YAgW2O8 (space group #12), neutral W vacancy (6-fold site), supercell size: 24 atoms, reference: pure elements; r2SCAN+rVV10; defect formation enthalpy ΔHf 12.45 eV
TiNb2V2B6 (space group #65); r2SCAN; near-Fermi-level density of states (DOS, window half-width ≈ 0.4 eV) 0.248 states/eV per atom
ZrCo2Zn (space group Fm-3m), Ni substituting for Co, 1 in 16; SevenNet-l3i5 (machine-learned potential); substitution energy E_sub -0.20 eV
Mg2Zn3S2Te3 (space group R3m), (11-20) surface, 8.4 Å film; HSE06; ionization potential (IP) 6.11 eV
YCu4Ga (space group #65); HSEsol; near-Fermi-level density of states (DOS, window half-width ≈ 0.4 eV) 0.362 states/eV per atom
FeNiRh4S8 (space group #216); MS2; near-Fermi-level density of states (DOS, window half-width ≈ 0.4 eV) 0.498 states/eV per atom
(001) LaCrS3 surface (space group #62), film 13.0 angstroms in thickness; optB88-vdW; calculated Eg 0.30 eV
Co3Pt5 (space group #123), Pd substitutional on Pt (site 3 of 3), 20% Pd substitution; r2SCAN+rVV10; near-Fermi-level density of states (DOS, window half-width ≈ 0.4 eV) 0.781 states/eV per atom; spin polarization ratio near the Fermi energy -56.32 %; total spin magnetic moment of the cell 8.056 Bohr magnetons; maximum site-projected spin moment 2.248 Bohr magnetons
(110) ordered Hg0.5Zn0.5O surface (space group #122), film 7.0 angstroms in thickness; HSE06; calculated Eg (direct) 2.727 eV
MnPd5S (space group P4/mmm), V substituting for Mn, 1 in 4; PBEsol; near-Fermi-level density of states (DOS, window half-width ≈ 0.4 eV) 0.548 states/eV per atom; spin polarization ratio near the Fermi energy 23.59 %; total spin magnetic moment of the cell 15.27 Bohr magnetons; maximum site-projected spin moment 4.145 Bohr magnetons
TiPd2Au4 (space group #12), Sc substitutional on Ti, substitution level 1/4; optB88-vdW (remark: doubtful: it includes the strain energy of another functional's geometry); substitution energy E_sub -1.17 eV
ZrB2 (space group #164), Ni substitutional on Zr, substitution level 1/18; HSE06; near-Fermi-level density of states (DOS, window half-width ≈ 0.4 eV) 0.131 states/eV per atom
TiBi2, (101) film, about 9 Å thick, with Sb for the outermost Bi; PBEsol; work function 4.12 eV
LaYRh2Ge4 (space group C2/m), neutral Ge interstitial, 32-atom cell, from the pure elements; PET-MAD-S 1.6 (machine-learned potential); defect formation enthalpy ΔHf 0.97 eV
Hf6ZrTi2 (space group P6/mmm), (11-20) surface, 9.7 Å film; optB88-vdW; calculated Eg 0.00 eV
BaCaZnN2 (space group I4mm); AM05; volume per atom 19.4 Å³ per atom